{"formula": "CoPtRhCuAl8", "sg": "Cmmm, orthorhombic", "xc": "DFT (PBEsol)", "remark": "doubtful: the cell and its end members may not have kept one structure", "alloy formation enthalpy from the Cmmm parent compounds CoRh2CuAl8 and CoPt2CuAl8 [meV per atom]": 3.092}